Simulation summary

| crystal | space group | system | functional | remark | result |
|---|---|---|---|---|---|
| bixbyite In2O3 | Ia-3, no. 206 | sulfur substituting for oxygen, total magnetic moment 0 μB for q = +2 and 1 μB for q = +1 | r²SCAN | one charge is never the lowest (negative U); such values missed their lab check | effective phonon energy (charge +2, along the +2/+1 configuration coordinate) 43 meV; effective phonon energy (charge +1, along the +2/+1 configuration coordinate) 21 meV |
| the 180° domain wall on (10-10) in R3c LiNbO3 | - | the X wall, at -2% biaxial strain across the polar axis | HSE06 on r2SCAN+rVV10 geometries | not checked against measurements; the cell's two walls differ | wall energy 208.3 mJ/m²; barrier for the whole wall to move one step 23.2 mJ/m² |